Simulation summary

1. ordered Ga$_{0.75}$Al$_{0.25}$N (P3m1), Ge-on-Al substitution, 1 of 4 replaced: rSCAN calculated maximum bandgap in the neighbourhood of the Fermi energy 2.385 eV, calculated energy gap between occupied and unoccupied states 0.000 eV; vs measured: Ga0.75Al0.25N (alloy): optical gap = 4.2 eV (film, nanostructure, 10 K, approximate absorption edge, waveguide layer in GaN quantum dot heterostructure, photoluminescence excitation)
2. AuCu3-type LaPd$_3$(111), 4.8 Å slab: r2SCAN D(E) averaged from about 0.2 eV below to about 0.2 eV above E$_F$ 0.305 states/eV per atom
3. AlGaNP(11-20) (P3m1), 5.2 Å slab: HSE03 E$_{vac}$ − E$_{VBM}$ 5.73 eV
4. Ge$_4$Si$_2$Ta$_3$(001) (C222), 6.7 Å slab: PET-OMAD-S (machine-learned potential) specific surface energy 1.71 J/m^2
5. antifluorite Li2S (Fm-3m), (111) surface, 16.5 Å film: revPBE+D3(BJ) EA 0.81 eV
6. ordered In$_{0.625}$Sc$_{0.375}$N (Cmm2), Zn-on-In substitution (site 3 of 4), dopant: Zn, 20%: LDA (remark: doubtful) total spin moment m$_s$ of the cell 0.092 μ_B, largest on-site spin moment 0.022 μ_B
7. Hf$_3$N$_4$Nb (Pm-3m), neutral antisite Hf on the Nb sublattice, 32 atoms per supercell, pure elements as reference: RPBE (remark: doubtful: it includes the strain energy of another functional's geometry) defect formation energy -1.47 eV
8. alpha-cristobalite germania(001), 7.2 Å slab: r2SCAN specific surface energy 1.69 J/m^2
9. tungsten mononitride, slab model of the (11-20) surface, thickness ≈ 7 Å, Mo substituted for the outermost W: PBE calculated band gap E$_g$ 0.00 eV
10. Sc2Ge2S5 (P-3m1), sheet, 2 layers: rev-vdW-DF2 EA 5.21 eV
11. ordered Cd$_{0.5}$Zn$_{0.5}$S(11-20) (R3m), 6.0 Å slab: PBEsol+D3(BJ) calculated band gap E$_g$ 1.95 eV
12. Ag$_7$Li (Fm-3m), Mg-on-Ag substitution (next to 12 Ag), 1 of 28 replaced: MACE-MPA-0 (machine-learned potential) ΔE$_{sub}$ -0.70 eV